formula & system & functional & remark & result \\
\hline
clean (0001) surface of ruthenium & MoO2Cl2 adsorbed on a full inhibitor layer of acetylacetone (enol) (bound by Hacac → C5H7O2* + ½ H2; 2.5 per nm²), supercell area 1.57 nm², p_gas = 10 Pa & transition-state theory on r²SCAN+rVV10 & not checked against measurements; with estimated vibrations & log10(equilibrium coverage) of the molecularly adsorbed species at 400 °C, as a fraction of sites and with reactions neglected -5.3 \\
amorphous Al2O3 with 7.2×10¹⁴ OH/cm² & Mo(CO)6 adsorbed on a full inhibitor layer of (dimethylamino)dimethyl(octyl)silane (bound by SiMe2(nOct)(NMe2) + H* → SiC10H23* + C2H7N; 2.7 per nm²), less one molecule per cell,, supercell area 1.11 nm², p_gas = 10 Pa & transition-state theory on HSE06-D3(BJ)//r²SCAN+rVV10 & not checked against measurements; one patch of a glass that a learned potential made; the slab has a lower form; with estimated vibrations & log10(equilibrium coverage) of the molecularly adsorbed species at 250 °C, as a fraction of sites and with reactions neglected -7.3 \\
α-cristobalite SiO2(101) surface with 4.9 Si-H groups per nm² & tricarbonyl(trimethylenemethane)ruthenium adsorbed, supercell area 1.63 nm², p_gas = 10 Pa & transition-state theory on optB88-vdW//r²SCAN+rVV10 & not checked against measurements & log10(equilibrium coverage) of the molecularly adsorbed species at 250 °C, as a fraction of sites and with reactions neglected -8.5 \\
bare Si0.5Ge0.5(100) slab whose surface dimers are buckled with p(2×2) periodicity & AsH3 adsorbed, supercell area 1.22 nm², p_gas = 10 Pa & transition-state theory on r²SCAN+rVV10 & not checked against measurements; one random arrangement of the alloy & log10(equilibrium coverage) of the molecularly adsorbed species at 250 °C, as a fraction of sites and with reactions neglected -2.8 \\
clean (110) surface of molybdenum & bis(2,4-dimethylpentadienyl)ruthenium adsorbed, supercell area 1.12 nm², p_gas = 10 Pa & transition-state theory on optB88-vdW//r²SCAN+rVV10 & not checked against measurements; the adsorbed molecule has a nearly broken bond & log10(equilibrium coverage) of the molecularly adsorbed species at 250 °C, as a fraction of sites and with reactions neglected 0.0 \\
amorphous Ta2O5 with 4.7×10¹⁴ OH/cm² & butylphosphonic acid adsorbed, supercell area 1.27 nm², p_gas = 10 Pa & transition-state theory on r²SCAN+rVV10 & not checked against measurements; one patch of a glass that a learned potential made; the slab has a lower form & log10(equilibrium coverage) of the molecularly adsorbed species at 250 °C, as a fraction of sites and with reactions neglected 0.0 \\
clean (110) surface of tungsten & MoCl5 adsorbed on a full inhibitor layer of butylamine (bound by BuNH2 → C4H10N* + ½ H2; 6.1 per nm²), less one molecule per cell,, supercell area 1.48 nm², p_gas = 10 Pa & transition-state theory on optB88-vdW//r²SCAN+rVV10 & not checked against measurements; it binds more strongly between the inhibitors; the adsorbed precursor is ionized, so this holds only at about one per cell; with estimated vibrations & log10(equilibrium coverage) of the molecularly adsorbed species at 400 °C, as a fraction of sites and with reactions neglected -0.9 \\
β-Si3N4(0001) surface with OH and NH densities of 6.0 and 6.0 nm⁻², respectively & Mo(C6H6)2 adsorbed, supercell area 1.50 nm², p_gas = 10 Pa & transition-state theory on rev-vdW-DF2//r²SCAN+rVV10 & not checked against measurements; a structure isn't fully relaxed; the slab has a lower form & log10(equilibrium coverage) of the molecularly adsorbed species at 250 °C, as a fraction of sites and with reactions neglected -8.0 \\
Cu2O(100) with 5.6 bridging OH per nm² (a model of copper's native oxide) & tetrakis(dimethylamido)hafnium adsorbed on a full inhibitor layer of aniline (bound by aniline + OH* → C6H6N* + H2O; 4.2 per nm²), less one molecule per cell,, 1.43 nm² cell, gas at 10 Pa & transition-state theory on r²SCAN+rVV10 & not checked against measurements; with estimated vibrations & log10(equilibrium coverage) of the molecularly adsorbed species at 250 °C, as a fraction of sites and with reactions neglected -7.2 \\
amorphous MoO3, OH coverage 4.1 nm⁻² (native MoOx model) & HfI4 adsorbed, supercell area 1.46 nm², p_gas = 10 Pa & transition-state theory on HSE06-D3(BJ)//r²SCAN+rVV10 & not checked against measurements; includes a rearrangement of the surface; one patch of a glass that a learned potential made & log10(equilibrium coverage) of the molecularly adsorbed species at 250 °C, as a fraction of sites and with reactions neglected -1.3 \\
bare TiN(100) slab & imidazole adsorbed, supercell area 1.16 nm², p_gas = 10 Pa & transition-state theory on r²SCAN+rVV10 & not checked against measurements; its electronic state is in doubt & log10(equilibrium coverage) of the molecularly adsorbed species at 250 °C, as a fraction of sites and with reactions neglected -2.4 \\
amorphous HfO2 with 6.7×10¹⁴ OH/cm² & dimethylbis(methylcyclopentadienyl)hafnium adsorbed on a full inhibitor layer of aniline (bound by aniline + OH* → C6H6N* + H2O; 4.2 per nm²), less one molecule per cell,, supercell area 1.19 nm², p_gas = 10 Pa & transition-state theory on rev-vdW-DF2//r²SCAN+rVV10 & not checked against measurements; one patch of a glass that a learned potential made; with estimated vibrations & log10(equilibrium coverage) of the molecularly adsorbed species at 250 °C, as a fraction of sites and with reactions neglected -8.5 \\